Calculated properties

Task: estimate the WC result for the (110) surface of tetragonal Mg4ZrZn5 intermetallic in P4/mmm, No. 123 (4.5 Å thin film).
Answer: E_vac − E_F 3.66 eV

Q: What does DFT-PBEsol give for the (010) surface of monoclinic V2CuGa intermetallic in P2_1/m, No. 11 (7.8 Å thin film)?
A: The E_vac − E_F is 4.10 eV.

Q: What does DFT-PBEsol give for the (100) surface of tetragonal Ti2Co2Pd intermetallic in P4/mbm, No. 127 (10.1 Å thin film)?
A: The E_vac − E_F is 4.03 eV.

Q: What does DFT-PBEsol give for the (100) surface of tetragonal CaPtZnAl2 intermetallic in I4mm, No. 107 (6.2 Å thin film)?
A: The E_vac − E_F is 3.84 eV.

Q: What does DFT-PBEsol give for a (100) film of Ir3Co (about 8 Å thick)?
A: The E_vac − E_F is 5.42 eV.

Q: What does hybrid DFT (HSE06) give for the (101) surface of tetragonal Ba2Sr4Bi3O2 (barium strontium bismuth oxide) in I4/mmm, No. 139 (9.9 Å thin film)?
A: The E_vac − E_F is 2.99 eV.

Q: What does DFT (r2SCAN) give for the (100) surface of tetragonal Cu5GaAl2 intermetallic in I4/mmm, No. 139 (4.2 Å thin film)?
A: The E_vac − E_F is 4.76 eV.

Q: What does hybrid DFT (HSE06) give for the (10-10) surface of hexagonal Zr2Ge (zirconium germanide) in P-62m, No. 189 (19.2 Å thin film)?
A: The E_vac − E_F is 3.61 eV.

Q: What does DFT-PBEsol give for a (001) film of ZrIr4Sn6 (about 10 Å thick (on the ordered crystal's own axes), with Si for the outermost Sn)?
A: The E_vac − E_F is 4.94 eV.

Q: What does BLYP give for a (11-20)-oriented slab of LaIrAs2 (lanthanum iridium arsenide) (roughly 10 angstroms thick, using the ordered phase's crystallographic axes)?
A: The E_vac − E_F is 3.25 eV.

Q: What does DFT-PBEsol give for the (100) surface of tetragonal BaAg2Zn2 intermetallic in I4/mmm, No. 139 (7.1 Å thin film)?
A: The E_vac − E_F is 3.31 eV.

Q: What does r2SCAN+SOC give for the (100) surface of orthorhombic HfTi2C (hafnium titanium carbide) in Cmmm, No. 65 (9.2 Å thin film)?
A: The E_vac − E_F is 4.06 eV.

Q: What does DFT-PBEsol give for a freestanding sheet of monoclinic HfTiSe2Te2 in Cm, No. 8 (2 ML) (remark: doubtful)?
A: The E_vac − E_F is 5.13 eV.

Task: estimate the DFT-PBEsol result for half-Heusler NiMnSb (110) (6.2 Å thin film).
Answer: E_vac − E_F 4.52 eV

Q: What does DFT (r2SCAN) give for a (110)-oriented slab of Ti2NbCo intermetallic (roughly 8 angstroms thick, using the ordered phase's crystallographic axes)?
A: The E_vac − E_F is 4.17 eV.

Task: estimate the hybrid DFT (HSE06) result for the (100) surface of tetragonal ZrRuPdGa intermetallic in I-4m2, No. 119 (8.4 Å thin film).
Answer: E_vac − E_F 3.89 eV

Q: What does DFT (r2SCAN) give for the (10-11) surface of Pt4Cu in R-3m (4.7 Å film) (remark: doubtful: the cells may differ in a second way, such as a distortion that only some of them made, so their differences needn't come from the stated change)?
A: The E_vac − E_F is 5.82 eV.

Task: estimate the MS-PBEl result for the (110) surface of tetragonal WMoSi2 (tungsten molybdenum silicide) in P4mm, No. 99 (6.7 Å thin film).
Answer: E_vac − E_F 4.40 eV

Q: What does hybrid DFT (HSE06) give for the (110) surface of tetragonal Ta3Mn intermetallic in P4/mmm, No. 123 (8.8 Å thin film)?
A: The E_vac − E_F is 4.78 eV.

Q: What does DFT (LDA) give for a (100) film of Sr2RhCuO6 (about 10 Å thick, with S for the outermost O)?
A: The E_vac − E_F is 5.76 eV.

Q: What does hybrid DFT (HSE06) give for the (100) surface of monoclinic Co2Ni8Zn intermetallic in C2/m, No. 12 (18.2 Å thin film) (remark: doubtful: the run may have ended in a false, metastable or unconverged electronic or spin state)?
A: The E_vac − E_F is 4.20 eV.

Task: estimate the r2SCAN+rVV10 result for the (001) surface of monoclinic potassium hexabromoiridate(IV) (K2IrBr6) in C2/m, No. 12 (17.8 Å thin film).
Answer: E_vac − E_F 5.95 eV

Task: estimate the DFT-PBEsol result for the (100) surface of tetragonal WRhNi6 intermetallic in I4/mmm, No. 139 (9.1 Å thin film).
Answer: E_vac − E_F 4.95 eV

Q: What does DFT-PBEsol give for the (100) surface of orthorhombic AuGa intermetallic in Pnma, No. 62 (9.1 Å thin film)?
A: The E_vac − E_F is 4.37 eV.